| Formula | Space group | System | Theory | Remark | Result |
|---|---|---|---|---|---|
| layered perovskite potassium tetrafluoronickelate(II) | - | copper on the nickel site, 1 in every 4 substituted | DFT (r2SCAN) | - | net spin moment of the cell 1 μB; largest spin moment on one atom 1.723 μB |
| SnMoS4 | P-6m2 | neutral S vacancy (next to 3 Mo), under +2.4% of biaxial strain in the (0001) plane, 24-atom cell | DFT-LDA | - | net spin moment of the cell 0.000 μB; largest spin moment on one atom 0.000 μB |
| willemite-II silicon nitride | - | carbon on the nitrogen site, 1 in every 16 substituted | RPBE+D3 | - | net spin moment of the cell 1 μB; largest spin moment on one atom 0.224 μB |
| β-ruthenium tetraphosphide | P$\bar{1}$ | neutral phosphorus vacancy defect (site 2 of 6), supercell size: 30 atoms | DFT (r2SCAN) | doubtful | net spin moment of the cell 1 μB |
| Ga$_{2}$TlLa$_{3}$Mg$_{3}$ | P3 | neutral gallium vacancy defect (next to 3 La and 6 Mg), supercell size: 27 atoms | DFT (PBEsol) | doubtful | net spin moment of the cell 0.000 μB; largest spin moment on one atom 0.000 μB |
| indium arsenide | P3m1 | iron on the indium site, 1 in every 18 substituted | DFT (PBEsol) | doubtful: the moment doesn't fit the electron count, so bands are partly filled on this k-mesh | net spin moment of the cell 4.5 μB; largest spin moment on one atom 3.104 μB |
| ordered MgSn$_{0.5}$Ge$_{0.5}$O$_{3}$ | R3 | neutral magnesium vacancy defect (site 1 of 2), supercell size: 40 atoms | DFT (PBE) | - | net spin moment of the cell 2 μB; largest spin moment on one atom 0.267 μB |
| cubic perovskite cesium magnesium fluoride | - | indium on the magnesium site, In doping level: 25% | WC | - | net spin moment of the cell 0.969 μB; largest spin moment on one atom 0.385 μB |
| ordered W$_{0.75}$Mo$_{0.25}$Se$_{2}$ | P$\bar{6}$m2 | iodine on the selenium site (site 1 of 4), 1 in every 24 substituted | DFT (PBE) | doubtful | net spin moment of the cell 0.000 μB; largest spin moment on one atom 0.000 μB |
| ScInSiGeO7 | P1 | P substituting for O (site 2 of 7), 1 in 21 | DFT (r2SCAN) | - | net spin moment of the cell 1 μB; largest spin moment on one atom 0.354 μB |
| Sc$_{2}$LaS$_{4}$I | P4/mmm | neutral scandium vacancy defect, supercell size: 32 atoms | DFT (r2SCAN) | doubtful | net spin moment of the cell 0.000 μB; largest spin moment on one atom 0.000 μB |
| ordered In$_{0.5}$Ga$_{0.5}$N | P$\bar{4}$m2 | cobalt on the gallium site, 1-in-8 doping, with -2% equibiaxial strain parallel to (001) | DFT (PBEsol) | - | net spin moment of the cell 4.074 μB; largest spin moment on one atom 2.583 μB |